Computed values

## reaction cyclo[C(CH(CH3)2)CHCH2C(CH3)CHCH]* → cymene* + H* on Ru(0001), cymene: p-cymene
optB88-vdW//rev-vdW-DF2 results
remark: not checked against measurements
surface reaction energy ΔE, each adsorbate in its own cell: -0.61 eV

## conversion of surface-bound MoO2Cl2 and AlH2 into surface-bound AlH2Cl and MoO2Cl on Mo(110)
r2SCAN+rVV10//rev-vdW-DF2 results
remark: this method puts whole depositions too far uphill
surface reaction energy ΔE, each adsorbate in its own cell: -0.22 eV